Calculated properties

According to r²SCAN+rVV10, a surface Hf atom (bonded to 4 F and 4 O; 2.3 Å below the adsorbate-free surface's top heavy atom; one of 4 alike) beside intact adsorbed NMe3 on fluorinated (-111) face of monoclinic-phase HfO<sub>2</sub> carrying 18.3 fluorine atoms per square nanometer (at a coverage of 0.76/nm²) (remark: the surface is metastable, as it has a lower form; a bond of the surface opens) has a shortest Hf–F bond length of 1.90 Å, a longest Hf–F bond length of 2.26 Å, a shortest Hf–O bond length of 2.10 Å and a longest Hf–O bond length of 2.36 Å.
At the r²SCAN+rVV10 level, initially bare W(100), after adsorbing 15.0 F per nm² (0.80 nm² cell) (remark: r2SCAN+rVV10's magnetism here may be an artefact) shows a number of broken back bonds per cell of 0.
At the r²SCAN level, an In atom (with a share of the trapped electrons; neighbours O at 2.06, 2.12, 2.18 and 2.38 Å; nearest metal In at 2.71 Å; 3.91 Å from the defect) at interstitial H (charge -1; as a hydroxyl; nearest metals In at 2.4 Å, Ga at 2.6 Å, In at 2.6 Å, In at 2.7 Å and In at 2.8 Å) in amorphous indium gallium oxide with an atomic In:Ga ratio of 3:1 (remark: a learned potential made the glass; it may ionize in a larger cell; metals trap two of the electrons, and in HSE06 such forms are almost never as stable as charge +1) shows a gain ΔN<sub>s</sub> in sphere-integrated s-state occupation, referenced to the same atom in the defect-free system of 0.14.
At the HSE06 on r²SCAN geometries level, a Zn atom (neighbours O at 1.87, 1.91 and 1.93 Å; nearest metal Zn at 2.79 Å; 2.8 Å from the defect) at an O vacancy (charge +2; the missing O was bonded to 4 Zn; nearest metals Zn at 2.0 Å, Zn at 2.4 Å, Zn at 2.8 Å, Zn at 2.8 Å and Zn at 3.1 Å) in amorphous indium zinc oxide with an atomic In:Zn ratio of 1:2 (remark: such values missed their lab check; a learned potential made the glass; includes a lasting rearrangement of the glass) shows a ⁶⁷Zn quadrupole coupling constant (C_Q) of 53.9 MHz and an EFG asymmetry parameter η of 0.04.
According to r²SCAN molecular dynamics, one impact of a neutral 50 eV Ar atom on Si0.5Ge0.5(100)-(2×1), with one Cl on each dimer atom (incident at 75° from the normal, on a line that passes 1.96 Å from Cl 2.0 Å above the top and 1.78 Å from Cl 1.9 Å above the top, slab at 0 K, depths below the host's highest atom, negative above it) (remark: one trajectory, not a mean) has a net potential-energy increase ΔE<sub>p</sub> after 137.9 fs of 1.66 eV, a net potential-energy increase ΔE<sub>p</sub> after 178.7 fs of 1.87 eV and a net potential-energy increase ΔE<sub>p</sub> after 514.7 fs of 1.05 eV.
At the TASK on r²SCAN geometries level, BP (F-43m) with C on 6.25% of the B sites (2.7×10²¹ cm⁻³) (periodic array of neutral dopants, at the undoped r2SCAN lattice, no spin-orbit coupling) (remark: not checked against measurements) shows a calculated bandgap of the undoped material of 1.481 eV.
At the HSE level, Bi on Si's site in HfSiO4 (I41/amd) (remark: spin-orbit coupling matters here, and is left out; an unsure finite-size correction; a charge may not be stable; the carriers may be the host's own; the host's gap may be too narrow; this method missed its lab check) shows a (4-/5-) level relative to the valence band maximum of 6.67 eV and a (4-/5-) level's depth below the conduction band minimum of 0.58 eV.
According to RPBE//rev-vdW-DF2, the reaction Ir(cod)(Cp)* → Ir(cod)* + (Cp)* on Ir(111) precovered with 5.6 NH per nm² (1.61 nm² cell, cod: 1,5-cyclooctadiene) (remark: the layer has a lower arrangement that the search missed; the search may have missed a lower arrangement of the layer; the saddle is mainly another motion than the bond's breaking; it binds differently on the clean surface; the clean surface's value is doubtful) has a ΔE<sub>TS</sub> relative to the clean surface (gas-phase reference for both) of 1.09 eV.